First-principles data

According to PBE, a neutral Sn-on-S antisite defect (Sn$_\text{S}$) (next to 1 Sn and 2 Zr) in SnTiZr$_{2}$S$_{8}$ (C2/m) (24-atom cell) has a mean outward displacement of first-shell atoms from the defect site of 0.056 Å and a largest host-atom relaxation distance of 0.559 Å. According to PBEsol, a neutral missing O atom (v$_\text{O}$) (site 2 of 6) in ZnMg$_{5}$O$_{6}$ (Cm) (36-atom cell) has a mean outward displacement of first-shell atoms from the defect site of 0.024 Å and a largest host-atom relaxation distance of 0.083 Å. According to PBE, a neutral Hf-on-Ti antisite in HfTi2N3 (I4/mmm) (30-atom cell) has a mean outward displacement of first-shell atoms from the defect site of 0.024 Å and a largest host-atom relaxation distance of 0.043 Å. According to LDA, a neutral missing In atom (v$_\text{In}$) (site 6 of 6) in In$_{3}$P$_{2}$As (P3m1) (36-atom cell) has a mean outward displacement of first-shell atoms from the defect site of -0.335 Å and a largest host-atom relaxation distance of 0.576 Å. According to PBE, a neutral missing Cd atom (v$_\text{Cd}$) (site 1 of 2) in ZnCd$_{3}$Te$_{2}$Se$_{2}$ (Cmm2) (32-atom cell) has a mean outward displacement of first-shell atoms from the defect site of -0.212 Å and a largest host-atom relaxation distance of 0.324 Å. According to PBE+D3(BJ), a neutral Se-on-Te antisite (site 2 of 5) in Bi3SbSeTe5 (P1) (30-atom cell) has a mean outward displacement of first-shell atoms from the defect site of -0.084 Å and a largest host-atom relaxation distance of 0.109 Å. At the r2SCAN level, a neutral Ge-on-Si antisite defect (Ge$_\text{Si}$) in ordered CoGe$_{0.25}$Si$_{0.75}$ (R3) (32-atom cell) shows a mean outward displacement of first-shell atoms from the defect site of 0.025 Å and a largest host-atom relaxation distance of 0.040 Å. At the PBEsol level, a neutral Sc vacancy (site 1 of 2) in Sc2GaAl3N6 (Cm) (36-atom cell) shows a mean outward displacement of first-shell atoms from the defect site of 0.039 Å and a largest host-atom relaxation distance of 0.208 Å. At the PBEsol level, a neutral missing Al atom (v$_\text{Al}$) in Al$_{4}$CuRu (I422) (24-atom cell) shows a mean outward displacement of first-shell atoms from the defect site of -0.024 Å and a largest host-atom relaxation distance of 0.196 Å. At the PBE level, a neutral Ga-on-Nb antisite defect (Ga$_\text{Nb}$) in Nb$_{4}$GaSe$_{8}$ (F$\bar{4}$3m) (26-atom cell) shows a mean outward displacement of first-shell atoms from the defect site of 0.014 Å and a largest host-atom relaxation distance of 0.147 Å. According to PBEsol, a neutral missing S atom (v$_\text{S}$) (site 4 of 4) in Sn$_{2}$Pb$_{5}$S$_{4}$Se$_{3}$ (C2) (28-atom cell) has a mean outward displacement of first-shell atoms from the defect site of -0.069 Å and a largest host-atom relaxation distance of 0.112 Å. According to PBEsol, a neutral Ag vacancy in KAgTe (P4/nmm) (24-atom cell) has a mean outward displacement of first-shell atoms from the defect site of -0.012 Å and a largest host-atom relaxation distance of 0.151 Å.